Calculated properties

Ni(cyclo[CCHCHCHCH])(NO) adsorbed on Ni/Si-terminated NiSi(111)
functional: rev-vdW-DF2
remark: some starts fell apart, so it may be short-lived
d_min(Ni–Si), adsorbate Ni to surface Si: 2.32 Å
d_min(C–Si), adsorbate C to surface Si: 1.89 Å
d_min(N–Si), adsorbate N to surface Si: 1.82 Å
d_min(O–Si), adsorbate O to surface Si: 1.76 Å
largest Ni-C bond length inside the adsorbate: 2.18 Å
longest C–C bond in the adsorbed species: 1.46 Å

Ni(iPr-amd) adsorbed on Si-terminated NiSi2(111), iPr-amd: N,N'-diisopropylacetamidinate
functional: rev-vdW-DF2
d_min(Ni–Si), adsorbate Ni to surface Si: 2.25 Å
nearest-neighbor distance from adsorbate Ni to surface Ni: 2.59 Å
d_min(N–Si), adsorbate N to surface Si: 1.84 Å
longest C–C bond in the adsorbed species: 1.53 Å
d(Ni–N) in the adsorbate: 1.94 Å
largest C-N bond length inside the adsorbate: 1.49 Å

Ni(CH2CHCH2) adsorbed on Ni-terminated δ-Ni2Si(100) (axes b < a < c)
functional: rev-vdW-DF2
d_min(Ni–Si), adsorbate Ni to surface Si: 2.23 Å
nearest-neighbor distance from adsorbate Ni to surface Ni: 2.39 Å
d_min(C–Ni), adsorbate C to surface Ni: 2.04 Å
d(Ni–C) in the adsorbate: 1.98 Å
largest C-H bond length inside the adsorbate: 1.13 Å
longest C–C bond in the adsorbed species: 1.47 Å